First-principles data

MnVSb2O8(010) surface (No. 65) (9.8 Å film) was studied in PBEsol, where its E_vac − E_F equals 5.6 eV.

A 2D slab of Hf2TaS4Se2 (No. 12) (1 layer) was studied in LDA, where its E_vac − E_F equals 5.5 eV.

Within PBEsol, Hf3SiN(110) surface (No. 63) (6.4 Å film) is found to have an E_vac − E_F of 3.6 eV.

The (10-10) surface of Sc3Pt3CuGe2 (P-62m) (11.4 Å film) was studied in HSE06, where its E_vac − E_F equals 4.0 eV.

The (110) surface of Cu4As (I4/m) (4.1 Å film) was studied in r2SCAN, where its E_vac − E_F equals 4.3 eV.

ordered Mg1.5Zn1.5La(11-20) surface (No. 160) (12.5 Å film) was studied in PBEsol, where its E_vac − E_F equals 3.5 eV.

Within SCAN+rVV10, a (100)-oriented surface of calcium platinum germanide (CaPtGe) (No. 44) (8.6 Å film) is found to have an E_vac − E_F of 3.7 eV.

RhTeS2(11-20) surface (No. 166) (5.3 Å film) was studied in PBEsol, where its E_vac − E_F equals 5.0 eV.

Within r2SCAN, NiZrGeAs(100) surface (No. 129) (3.7 Å film) is found to have an E_vac − E_F of 4.2 eV.

intermetallic ScTi4Ir5(110) surface (No. 123) (6.2 Å film) was studied in r2SCAN, where its E_vac − E_F equals 4.4 eV.

Within PBEsol, a (001)-oriented surface of cobalt platinum silicide (CoPtSi2) (No. 4) (9.4 Å film) is found to have an E_vac − E_F of 5.1 eV.

Within r2SCAN, intermetallic Ag8Al(100) surface (No. 139) (4.3 Å film) (remark: doubtful) is found to have an E_vac − E_F of 4.2 eV.

Phosphorus replacing sulfur (P_S) (site 2 of 2) in a sheet of Sn3S5Se (1 in 20) was studied in r2SCAN (remark: doubtful), where its E_vac − E_F equals 6.5 eV.

intermetallic FeIr2Pd(11-20) surface (No. 166) (5.4 Å film) was studied in vdW-DF, where its E_vac − E_F equals 4.7 eV.

Within PBEsol, intermetallic Mg3Au2Ag2(0001) surface (No. 166) (13.4 Å film) (remark: doubtful) is found to have an E_vac − E_F of 3.9 eV.

intermetallic Pd6Au5Ag(001) surface (No. 10) (20.6 Å film) was studied in HSE06, where its E_vac − E_F equals 5.3 eV.

A (100)-oriented surface of calcium scandium selenide (CaScSe2) (No. 129) (7.9 Å film) was studied in PBEsol, where its E_vac − E_F equals 2.9 eV.

Within r2SCAN, a (100)-oriented surface of yttrium zirconium arsenide (YZrAs) (No. 129) (6.1 Å film) is found to have an E_vac − E_F of 3.6 eV.

Within rev-vdW-DF2, a (110) film of LaYInGa (about 8 Å thick) is found to have an E_vac − E_F of 3.6 eV.

RaMnSbF(100) surface (No. 129) (9.0 Å film) was studied in HSE06 (remark: not the ground state; doubtful), where its E_vac − E_F equals 2.5 eV.

Within r2SCAN+D4, a 2D slab of indium bismuth telluride (InBi2Te4) (No. 166) (2 layers) is found to have an E_vac − E_F of 4.7 eV.

intermetallic NbVMo3(110) surface (No. 63) (8.5 Å film) was studied in PBEsol, where its E_vac − E_F equals 4.3 eV.

A (110) film of Mn2CoZn (about 8 Å thick, with Hg for the outermost Zn) was studied in r2SCAN (remark: doubtful), where its E_vac − E_F equals 4.4 eV.

intermetallic Ba2Rh2Zn(11-20) surface (No. 166) (4.4 Å film) was studied in LDA (remark: doubtful), where its E_vac − E_F equals 1.9 eV.